According to HSE06+BSE, BaCa2ZnSi2O8 (P-3m1) has a refractive index at 589 nm with excitons of 1.894.
At the HSE06+BSE level, HfO2 (P42/nmc) (-1.6% uniaxial strain along [110]) shows a refractive index at 589 nm with excitons of 2.299. In the lab, unstrained HfO2 (phase not stated) shows a refractive index of 1.95 (infrared).
According to HSE06+BSE, the barium calcium hafnium oxide BaCaHf2O6 (Fm-3m) has a refractive index at 589 nm with excitons of 2.154.
According to G0W0+BSE, Be2ZnSe2Te (I-4m2) has a refractive index at 589 nm with excitons of 2.744.
According to HSE06+BSE, the lead zirconium oxide Pb2Zr3O8 (C2/m) has a refractive index at 589 nm with excitons of 2.307.
According to HSE06+BSE, the lead titanium oxide Pb2Ti3O8 (C2/m) has a refractive index at 589 nm with excitons of 2.551.
At the HSE06+BSE level, LiH3NI (P21) shows a refractive index at 589 nm with excitons of 1.915.
According to G0W0+BSE, coesite (silica) (under biaxial strain of +0.8% in the (010) plane) has a refractive index at 589 nm with excitons of 1.598. As measured, unstrained SiO2 (moganite, C2/c) has a refractive index of 1.52 (at 589 nm, mean index).
According to HSE06+BSE, aluminum nitride ([1-100], [11-20] shear strain component = +1.5%) has a refractive index at 589 nm with excitons of 2.226. In the lab, unstrained AlN (wurtzite, P63mc) shows a refractive index of 2.15 (300 K, infrared).
According to HSE06+BSE, LaAgTiO4 (P4/nmm) (at 12 GPa) has a refractive index at 589 nm with excitons of 2.293.
According to HSE06+BSE, orthorhombic AgCNS (biaxially strained by +3% in the (001) plane, cell otherwise fixed) has a refractive index at 589 nm with excitons of 2.103.
According to HSE06+BSE, Li2MgSiS4 (I-4) (under biaxial strain of +2% in the (001) plane) has a refractive index at 589 nm with excitons of 2.255.